Calculated properties

BeTe (F4̄3m, no. 216) by GW (G0W0 from PBE) → calculated band gap 2.82 eV [experiment: band gap = 2.8 eV (zinc blende, 300 K, indirect, optical reflection)]
α-GaPO4 (P3121) by GGA-PBEsol (remark: without LO-TO splitting) → highest Γ-point phonon frequency 1152 1/cm
YSc₃Al₃N₇ (R3m, no. 160), +1.2% biaxial strain in the (0001) plane by GGA-PBEsol → strain energy per atom 4.484 meV/atom, average in-plane stress (σxx + σyy)/2 (tensile > 0) 5.853 GPa
Al₄Se₃S (Cm, no. 8) by HSE06@PBE → calculated direct gap Eg,dir 2.235 eV
ZrTiS₃Se (P3m1, no. 156) by vdW-DF-C09 → atomic volume 20.5 A^3/atom
LaYP2 (P4/mmm) by r²SCAN → density of states within about 0.2 eV of the Fermi energy 0.052 states/eV per atom
K₂AuCuO₄ (Amm2, no. 38) by mBJ (remark: doubtful) → harmonic mean of the directional hole effective masses 3.024 mₑ
RuCo₂PdSi₈ (Pmmm, no. 47) by optB88-vdW → calculated band gap 0.00 eV
BaCaZr₂O₆ (P4/mmm, no. 123) by GGA-PBE → atomic volume 14.6 A^3/atom
As4Se3S3, sheet by PBE0@PBE (remark: doubtful) → CBM depth below vacuum 3.04 eV
TaReSe4 (P-6m2) by PBE+D3(BJ) → density of states within about 0.2 eV of the Fermi energy 0.774 states/eV per atom
La₂IrAuSi₂ (Imm2, no. 44), +3% uniaxial strain along [100] by GGA-PBEsol → density of states within about 0.2 eV of the Fermi energy 0.665 states/eV per atom, strain energy per atom 6.111 meV/atom, σ_uniaxial (tensile > 0) 3.067 GPa
InSc₂AlN₄ (P3m1, no. 156) by optB88-vdW → conduction-band effective mass 0.30 mₑ
L10 NiPt (P4/mmm) by GGA-PBE → a 2.720 Å, c 3.624 Å, ρ 15.72 g/cm^3, average nearest-neighbor distance ⟨dNN⟩ 2.642 Å, shortest Pt nearest-neighbor distance 2.642 Å
NaMgHCl₂ (P2/m, no. 10) by GGA-PBEsol → formation energy from the elements -1.30 eV/atom
HfZr₃Se₈ (C222, no. 21) by MACE-MPA-0 (machine-learned potential) → formation energy from the elements -1.18 eV/atom